ωB97X-D3(BJ) gives gaseous CrCl4⁺ (doublet, cation of: chromium tetrachloride) a Hirshfeld charge on Cr of 0.61 e, a net charge on each Cl atom from Hirshfeld population analysis of 0.10 e, a net Hirshfeld spin population at the Cr site of 1.01 and a per-atom Cl Hirshfeld spin population of 0.00.

HISS predicts that an O vacancy near the interface of amorphous Al$_2$O$_3$ on the (001) surface of bixbyite In$_2$O$_3$ (7.3 Å into the bixbyite In2O3 from interface 1, at a site bonded to 4 In, Fermi level at the VBM of bixbyite In2O3, against O2 molecules) (remark: one site in one model; not converged with the cell's size; not checked against measurements) has a formation energy (q = +2) of -2.19 eV.

PBE0-D3(BJ)//ωB97X-D3(BJ) gives gaseous TaCl5(OH2) (name: aquapentachlorotantalum) (remark: not checked against measurements) a first vertical ionization energy of 10.30 eV, an ionization energy (adiabatic) of 9.66 eV, a vertical electron affinity EA_v of 2.00 eV, an adiabatic electron affinity EA_ad of 2.34 eV and a vertical detachment energy of the anion of 2.71 eV.

PBE0-D3(BJ)//ωB97X-D3(BJ) gives gaseous MoCl3(OiPr)⁻ (quartet, anion of: trichloro(isopropoxo)molybdenum) (remark: the doublet is spin-contaminated, so the true gap may differ much) an electronic energy of the doublet relative to the quartet of 0.56 eV.

B2GP-PLYP-D3(BJ)//ωB97X-D3(BJ) gives gaseous Hf(NH2)3 (name: triamidohafnium) (remark: not checked against measurements) a first vertical ionization energy of 5.90 eV, an ionization energy (adiabatic) of 5.78 eV, a vertical electron affinity EA_v of 0.23 eV, an adiabatic electron affinity EA_ad of 0.32 eV and a vertical detachment energy of the anion of 0.47 eV.

transition-state theory on optB88-vdW//r²SCAN+rVV10 gives the reaction Mo(MeCp)(CO)2(NO) → Mo(MeCp)(CO)(NO)* + CO (Mo(MeCp)(CO)2(NO) = dicarbonyl(methylcyclopentadienyl)(nitrosyl)molybdenum) at a full inhibitor layer of aniline (bound by aniline + OH* → C6H6N* + H2O; 4.5 per nm²), less one molecule per cell, on a-Al$_2$O$_3$ slab with 7.2 surface OH per nm² (A = 1.11 nm², P = 10 Pa) (remark: not checked against measurements; a higher saddle may lie on the way; from a constrained structure, not a true saddle; one patch of a glass that a learned potential made; the constraint may raise the top; the slab has a lower form; the true top may be higher; with estimated vibrations) a log₁₀ of the net reaction rate per surface site (s⁻¹) at 150 °C, side reactions ignored of -38.1, a log₁₀ of the net reaction rate per surface site (s⁻¹) at 250 °C, side reactions ignored of -31.4 and a log₁₀ of the net reaction rate per surface site (s⁻¹) at 350 °C, side reactions ignored of -26.7.

optB88-vdW//r²SCAN+rVV10 predicts that the reaction [C4H9S]* + HfCl4 → Cl* + [C4H9S]HfCl3 at a full inhibitor layer of butanethiol (bound by BuSH + OH* → C4H9S* + H2O; 5.2 per nm²), less one molecule per cell, on a-InGaZnO$_4$ slab with 6.9 surface OH per nm² (1.16 nm² supercell) (remark: not checked against measurements; one patch of a glass that a learned potential made; the slab has a lower form) has a reaction energy to the fully separated products, referenced to the separated reactants of 0.79 eV.

r²SCAN+rVV10 predicts that the reaction Si-CH3 + NH3 → Si-NH2 + CH4 of one molecule with one Si-CH3 bond in low-k organosilicate glass (SiCOH) with a 2:3 CH3:Si ratio (Si$_{27}$C$_{18}$O$_{45}$H$_{54}$ supercell) (saddle-point configuration for a single 1.83 Å bond chosen for a low saddle-point energy, nearest neighbours 3 O and 1 C for the attacked Si, 3 H and 1 Si for the leaving C, angles to the bond at the latter 110°, 110° and 112°) (remark: the glass is a bond-switching model) has a Bader charge on the attacked Si atom of 3.19 e, a Bader effective charge of the departing C atom of -0.51 e, a Bader charge on the N atom of the molecule of -1.50 e and an AIM charge on the hydrogen atom being transferred of 0.45 e.

r2SCAN meta-GGA gives N on Ga's site in wurtzite GaN (P63mc) (charge +2, atom: N with 3 N at 1.31 to 1.40 Å, part of the defect) a QTAIM atomic charge of N in the ground state of 0.07 e.

ωB97M-V//ωB97X-D3(BJ) gives gaseous BMeI2 (name: diiodo(methyl)borane) a weight of B-centered 2p orbitals in the relaxed anion's excess-electron orbital of 47 %, a weight of I-centered 5p orbitals in the relaxed anion's excess-electron orbital of 22 %, a weight of B-centered 2s orbitals in the relaxed anion's excess-electron orbital of 13 %, a weight of H-centered 1s orbitals in the relaxed anion's excess-electron orbital of 5 %, a portion of the geometry-optimised anion's extra-electron orbital falling outside the shells occupied in the free atoms of 12 % and a √⟨r²⟩ of the excess-electron orbital at the anion's equilibrium structure of 2.1 Å.

PBE0-D3(BJ)/SMD//B3LYP-D4 with no outer waters gives the aqueous conversion of [CuF(OH)(H2O)3] (square pyramidal, doublet) to [CuF(OH)(H2O)2] (square planar, doublet) (liquid water as the balancing species) (remark: not checked against measurements) a standard Gibbs free energy change at 25 °C of -3.1 kJ/mol.

LAK + Boltzmann transport with a constant relaxation time gives Sc$_2$RuIn (P4/mmm, no. 123) (r2SCAN-relaxed structure) (remark: the same calculation in r2SCAN missed its lab check on Hall coefficients for a constant mean free path) an ordinary Hall effect (OHE) coefficient in a weak a-axis magnetic field at 295 K (negative for electrons) of 2.59 ×10⁻¹⁰ m³/C, an initial slope dρ_H/dB of the ordinary Hall resistivity at 295 K for B ∥ c (negative if electron-like) of 6.53 ×10⁻¹⁰ m³/C and a direction-averaged ordinary low-field Hall coefficient R$_H$ at 295 K (negative for electrons) of 3.90 ×10⁻¹⁰ m³/C.

ωB97X-D3(BJ) gives gaseous Si(NH2)(NMe2)2⁺ (singlet, cation of: amidobis(dimethylamido)silicon) a distance from the Si centre to the nearest ligand N atom of 1.650 Å, a maximum centre-to-ligand Si–N distance of 1.656 Å, a smallest N–Si–N bond angle of 119 deg and a θ$_{max}$(N–Si–N) of 122 deg.

r²SCAN+rVV10 predicts that one H2 molecule in amorphous SiO2 with one OH group to six Si (modelled as Si36O75H6) (at one cell's lowest site, centred 2.91 Å from the nearest atom of the undisturbed glass, closest contact H to H 2.71 Å) (remark: not checked against measurements; the glass is a bond-switching model) has an E$_{sol}$ (vs. free gas, < 0 if bound) of -0.13 eV and a vibrational zero-point contribution to the solution energy E$_{sol}$ of 0.05 eV.

harmonic transition-state theory on rev-vdW-DF2 predicts that the reaction C$_2$H$_5$* + O* → CH$_3$CH* + OH* on the W(110) surface (remark: this method missed its lab check on barriers) has a log₁₀(k$_1$/s⁻¹), forward step, per site with θ = 1 for each adsorbed reactant, T = 200 °C of -0.2, a log₁₀(k$_1$/s⁻¹), forward step, per site with θ = 1 for each adsorbed reactant, T = 300 °C of 2.1, a log₁₀(k$_1$/s⁻¹), forward step, per site with θ = 1 for each adsorbed reactant, T = 400 °C of 3.8 and a log₁₀(k_−1/s⁻¹), reverse step, per site with θ = 1 for each reacting adsorbate, T = 300 °C of 8.9.

r²SCAN+rVV10//rev-vdW-DF2 predicts that cyclo[C(CH3)(O)CHCHCHCH] adsorbed on Pt(111) (remark: the same calculation in rev-vdW-DF2 missed its lab check) has an E$_f$ [CH$_4$(g)/H$_2$O(g)/H$_2$(g) reference] of 6.03 eV.

r²SCAN+rVV10 predicts that a full inhibitor layer of (dimethylamino)dimethyl(octyl)silane (bound by SiMe2(nOct)(NMe2) + H* → SiC10H23* + C2H7N) on a-SiO$_2$ slab with 4.1 surface OH per nm² (1.45 nm² surface unit cell, packing density 2.8 molecules/nm²) (remark: one patch of a glass that a learned potential made; the slab has a lower form) has an average Si-O distance in the surface bonds of 1.67 Å, an average total Bader charge of the largest chemisorbed fragment of a molecule of 0.87 e and a Δμ per cell vs. the uninhibited surface (positive for positive end outward) of 0.65 e Å.

B2GP-PLYP-D3(BJ)//ωB97X-D3(BJ) predicts that gaseous RuCl2(OH)⁺ (triplet, cation of: dichloro(hydroxo)ruthenium) (remark: the singlet is spin-contaminated, so the true gap is probably about twice this) has an electronic energy of the singlet state with respect to the triplet state of 0.33 eV.

transition-state theory on optB88-vdW//r²SCAN+rVV10 predicts that tetrakis(dimethylamido)hafnium adsorbed on Si0.5Ge0.5(100)-(2×1), with one H on each dimer atom (1.22 nm² cell) (remark: not checked against measurements; one random arrangement of the alloy) has a lg(k$_{des}$/s⁻¹), molecular desorption, T = 150 °C of 9.8, a lg(k$_{des}$/s⁻¹), molecular desorption, T = 250 °C of 11.6 and a lg(k$_{des}$/s⁻¹), molecular desorption, T = 350 °C of 12.7.

HSE06 hybrid DFT predicts that Al_Si in the Ru(0001)/a-SiO$_2$/Ru(0001) stack with 1.1 excess O per nm² (interface #1, 8.4 Å from the electrode's outermost atomic layer, in amorphous SiO$_2$, CN = 4 (O), 10.5×10¹³/cm²) (remark: one site in one model; includes a false magnetism of the electrode) has a defect charge state q at the Fermi level of the electrode of -1 e, a number of electrons the electrode gains from the defect, from Bader analysis of -0.57, an Al–O bond length, the shortest bond of the Al atom of 1.73 Å and a Bader effective charge of the Al atom (negative = electrons gained) of 2.59 e.

r²SCAN + Boltzmann transport with a constant mean free path gives La$_2$IrIn$_8$ (P4/mmm, no. 123) (r2SCAN-relaxed structure) (remark: this method missed its lab check; so anisotropic that a polycrystal's value can lie far from the mean) an ordinary Hall effect (OHE) coefficient in a weak a-axis magnetic field at 295 K (negative for electrons) of -2.75 ×10⁻¹⁰ m³/C, an initial slope dρ_H/dB of the ordinary Hall resistivity at 295 K for B ∥ c (negative if electron-like) of -4.62 ×10⁻¹⁰ m³/C and a direction-averaged ordinary low-field Hall coefficient R$_H$ at 295 K (negative for electrons) of -3.37 ×10⁻¹⁰ m³/C.

rev-vdW-DF2 predicts that Ir(CH$_2$CHCCH$_2$)_ads → Ir_ads + CH$_2$CHCCH$_2$_ads on iridium (211) (remark: the saddle is mainly another motion than the bond's breaking) has a r(Ir···C) of the scissile bond in the transition structure of 2.92 Å, a ν$_{imag}$ of the transition state (magnitude, slab frozen) of 126 1/cm, a q$_{Bader}$(ads) at the TS of -0.26 e and a zero-point energy correction to the forward activation energy of -0.04 eV.

LAK on r²SCAN geometries predicts that an O atom (bonded to 3 In and 1 Zn; 3.84 Å from the defect) at an O vacancy holding one H (charge -1; as H on metal; the missing O was bonded to 1 In, 1 Ga and 2 Zn; nearest metals Zn at 1.9 Å, Ga at 1.9 Å, In at 2.2 Å, Zn at 2.3 Å and Zn at 3.4 Å) in a-InGaZnO (In:Ga:Zn = 5:1:6) (remark: such values missed their lab check; a learned potential made the glass; it may ionize in a larger cell; metals trap two of the electrons, and in HSE06 such forms are almost never as stable as charge +1) has a nuclear quadrupole coupling constant C_Q of ¹⁷O of -3.28 MHz.

r2SCAN meta-GGA gives Ti$_3$AuH$_3$ (Pm$\bar{3}$n, no. 223) (r2SCAN-relaxed structure) a ρλ at constant λ of 17.1 ×10⁻¹⁶ Ω m².

r²SCAN+rVV10 gives the band of the twist of SiH2 bonded to two Si (mixed with the rock of SiH3 bonded to Si; one mode per cell) at the reacting site after the step Si2H6(g) → Si2H5* + H* (at two bonded surface atoms (bare Si and bare Si)) on otherwise H-covered Si(110) (1.3 nm² cell) (remark: not checked against measurements; this method's intensities are noisy on Si and Ge, and weak ones by twofold or more; the product may have lower forms) a surface-normal component of the infrared intensity per cell of 5.1 km/mol.

r²SCAN+rVV10 predicts that the reaction Ru(EtCp)2 → C14H17Ru* + H* (by C-H scission; Ru(EtCp)2 = bis(ethylcyclopentadienyl)ruthenium) at a full inhibitor layer of HCOOH (bound by HCOOH → CHO2* + ½ H2; 6.7 per nm²), less one molecule per cell, on clean (111) facet of Cu (1.48 nm² supercell) (remark: not checked against measurements; an unconfirmed saddle) has a transition-state energy relative to the separated reactants of 0.80 eV, a transition-state energy relative to the adsorbed state of 1.77 eV and a ΔE$_{TS}$, inhibited minus uninhibited surface, each at its best site of 0.84 eV.

transition-state theory on r²SCAN+rVV10 predicts that MoCl5 adsorbed on a full inhibitor layer of aniline (bound by aniline → C6H6N* + H*; 1.7 per nm²) on bare amorphous HfO2 (1.19 nm² cell) (remark: not checked against measurements; one patch of a glass that a learned potential made; with estimated vibrations) has an Arrhenius desorption activation energy of the intact molecule at 400 °C of 2.53 eV, a log10 of the frequency factor for molecular desorption in s⁻¹ at 400 °C of 18.9, a lg(k$_{des}$/s⁻¹), molecular desorption, T = 250 °C of -5.5, a lg(k$_{des}$/s⁻¹), molecular desorption, T = 400 °C of 0.0 and a lg(k$_{des}$/s⁻¹), molecular desorption, T = 550 °C of 3.4.

CCSD(T)//ωB97X-D3(BJ) predicts that the gas-phase ion-pair formation e⁻ + CHFClBr → CHFBr⁺ + Cl⁻ + e⁻ (remark: not checked against measurements) has a thermochemical threshold E$_{th}$(0 K) of 8.19 eV.

HSE06 hybrid DFT predicts that a vacancy of Si in Si2N2O (Cmc21) (charge -3, spin 1/2, about C1 symmetry, nucleus: O with 2 Si at 1.61 to 1.67 Å, 2.73 Å from the atom with the most spin) has a N$_p$↑ − N$_p$↓ in the atom's PAW sphere of 0.007 electrons.

CCSD(T)//ωB97X-D3(BJ) predicts that the gas-phase ion-pair formation e⁻ + AlH2(PH3) → AlH(PH3)⁺ + H⁻ + e⁻ (remark: not checked against measurements) has a thermochemical threshold E$_{th}$(0 K) of 8.64 eV.

HSE06 on r²SCAN+rVV10 geometries gives wurtzite-type GaN with scandium on 41.7% of the cation sites, filling adjoining basal planes sequentially (stress: 0, cell: Ga$_{28}$Sc$_{20}$N$_{48}$, polarization switching: homogeneous, path: via layered hexagonal) (remark: not checked against measurements) a polarisation switching barrier of 162.5 meV per formula unit.

r²SCAN+rVV10 predicts that the reaction Hf(NEtMe)4 → Hf(NEtMe)3* + NEtMe* (Hf(NEtMe)4 = tetrakis(ethylmethylamido)hafnium) at a full inhibitor layer of ethanol (bound by EtOH → C2H5O* + ½ H2; 5.7 per nm²) on bare Ru(0001) (1.57 nm² cell) (remark: not checked against measurements; an unconfirmed saddle; the inhibitors move aside, over an unknown barrier) has a transition-state energy relative to the separated reactants of 1.49 eV, a transition-state energy relative to the adsorbed state of 2.20 eV and a ΔE$_{TS}$, inhibited minus uninhibited surface, each at its best site of 4.58 eV.